## the gas-phase dissociative ionization e⁻ + H2NCH2CH2NH2 → NH2CHCH2NH2 + H⁺ + 2 e⁻, parent molecule: ethylenediamine
PBE0-D3(BJ)//ωB97X-D3(BJ) results
thermochemical threshold energy at 0 K: 17.28 eV

## gas-phase dissociative ionization e⁻ + Sn(vinyl)3 → Sn(vinyl)2⁺ + C2H3 + 2 e⁻
r²SCAN-D4//ωB97X-D3(BJ) results
remark: not checked against measurements
thermochemical threshold energy at 0 K: 9.38 eV

## dissociative electron attachment to gas-phase IrO2I2 yielding I⁻ and IrO2I
B2GP-PLYP-D3(BJ)//ωB97X-D3(BJ) results
remark: not checked against measurements; spin-contaminated
thermochemical threshold energy at 0 K: -2.63 eV

## the gas-phase dissociative electron attachment e⁻ + SnF2Br → SnF2⁻ + Br
B2GP-PLYP-D3(BJ)//ωB97X-D3(BJ) results
remark: not checked against measurements
thermochemical threshold energy at 0 K: -0.03 eV

## reaction InF(OH)(g) + e⁻ → InF⁺(g) + OH⁻(g) + e⁻
CCSD(T)//ωB97X-D3(BJ) results
remark: not checked against measurements
thermochemical threshold energy at 0 K: 9.76 eV

## OsH⁻ formation by electron attachment to gas-phase OsH2 with loss of a neutral hydrogen atom
B2GP-PLYP-D3(BJ)//ωB97X-D3(BJ) results
remark: not checked against measurements; a ground state's spin is unsure; spin-contaminated
thermochemical threshold energy at 0 K: 1.96 eV

## gas-phase ion-pair formation e⁻ + (SiMe2O)3 → C6H17O3Si3⁺ (SMILES [CH2][Si]1(C)O[Si](C)(C)O[Si](C)(C)O1) (rearranged) + H⁻ + e⁻, parent molecule: hexamethylcyclotrisiloxane
B2GP-PLYP-D3(BJ)//ωB97X-D3(BJ) results
remark: not checked against measurements
thermochemical threshold energy at 0 K: 9.83 eV

## appearance of H⁺ from gaseous CH2FCF2 under electron impact (co-products: C2HF3 + 2 e⁻), parent molecule: 1,1,2-trifluoroethyl radical
CCSD(T)//ωB97X-D3(BJ) results
remark: not checked against measurements
thermochemical threshold energy at 0 K: 15.41 eV

## the gas-phase dissociative electron attachment e⁻ + BMe2(OH) → BMe2⁻ + OH
B2GP-PLYP-D3(BJ)//ωB97X-D3(BJ) results
remark: not checked against measurements
thermochemical threshold energy at 0 K: 6.37 eV

## the gas-phase dissociative electron attachment e⁻ + ZnCl(NC4H8) → ZnCl⁻ + NC4H8, ligand: pyrrolidino
PBE0-D3(BJ)//ωB97X-D3(BJ) results
remark: not checked against measurements
thermochemical threshold energy at 0 K: 0.58 eV

## gas-phase dissociative electron attachment e⁻ + InMeI2 → InI2 + CH3⁻
r²SCAN-D4//ωB97X-D3(BJ) results
remark: not checked against measurements
thermochemical threshold energy at 0 K: 2.36 eV

## gas-phase ion-pair formation e⁻ + C6H5Cl → Ph⁺ + Cl⁻ + e⁻, parent molecule: chlorobenzene
CCSD(T)//ωB97X-D3(BJ) results
remark: not checked against measurements
thermochemical threshold energy at 0 K: 8.83 eV

## gas-phase dissociative ionization e⁻ + HfF4(PMe3) → HfF3(PMe3)⁺ + F + 2 e⁻
ωB97M-V//ωB97X-D3(BJ) results
remark: not checked against measurements
thermochemical threshold energy at 0 K: 12.26 eV

## gas-phase dissociative electron attachment e⁻ + Ta(NtBu)H2 → Ta(NtBu)H + H⁻
ωB97M-V//ωB97X-D3(BJ) results
remark: not checked against measurements; a ground state's spin is unsure; spin-contaminated; lacks the spin-orbit correction
thermochemical threshold energy at 0 K: 2.60 eV

## gas-phase dissociative ionization e⁻ + EtOH → CH2CH2OH⁺ (rearranged) + H + 2 e⁻, parent molecule: ethanol
ωB97M-V//ωB97X-D3(BJ) results
thermochemical threshold energy at 0 K: 10.60 eV

## gas-phase dissociative electron attachment e⁻ + TaCl2(NMe2) → TaCl2 + NMe2⁻
CCSD(T)//ωB97X-D3(BJ) results
remark: not checked against measurements; a ground state's spin is unsure
thermochemical threshold energy at 0 K: 3.58 eV

## gas-phase dissociative electron attachment e⁻ + i-C4H10 → iPr + CH3⁻, parent molecule: isobutane
ωB97M-V//ωB97X-D3(BJ) results
remark: not checked against measurements
thermochemical threshold energy at 0 K: 3.63 eV

## Fe(NO)⁻ + NO channel of dissociative attachment to Fe(NO)2 in the gas phase
CCSD(T)//ωB97X-D3(BJ) results
remark: not checked against measurements
thermochemical threshold energy at 0 K: 0.79 eV

## gas-phase reaction e + CuCl(OH) → OH⁺ + CuCl + 2e
B2GP-PLYP-D3(BJ)//ωB97X-D3(BJ) results
remark: not checked against measurements; the double hybrid and the other functionals disagree
thermochemical threshold energy at 0 K: 14.75 eV

## the gas-phase ion-pair formation e⁻ + Rh(CO)(NO) → Rh(NO)⁻ + CO⁺ + e⁻
CCSD(T)//ωB97X-D3(BJ) results
remark: not checked against measurements; some of this molecule's thresholds have a large triples correction
thermochemical threshold energy at 0 K: 14.89 eV

## the gas-phase dissociative electron attachment e⁻ + Ru(EtCp)(CO) → Ru(CO)⁻ + EtCp
PBE0-D3(BJ)//ωB97X-D3(BJ) results
remark: not checked against measurements
thermochemical threshold energy at 0 K: 2.46 eV

## electron-impact ion-pair formation from gas-phase ZrHCl2 giving ZrHCl⁺ and Cl⁻
B2GP-PLYP-D3(BJ)//ωB97X-D3(BJ) results
remark: not checked against measurements
thermochemical threshold energy at 0 K: 8.89 eV

## TiFCl2⁻ formation by electron attachment to gas-phase TiFCl3 with loss of a neutral chlorine atom
B2GP-PLYP-D3(BJ)//ωB97X-D3(BJ) results
remark: not checked against measurements
thermochemical threshold energy at 0 K: 2.26 eV

## the gas-phase dissociative ionization e⁻ + SiHClBrI → SiHClI⁺ + Br + 2 e⁻
B2GP-PLYP-D3(BJ)//ωB97X-D3(BJ) results
remark: not checked against measurements
thermochemical threshold energy at 0 K: 11.32 eV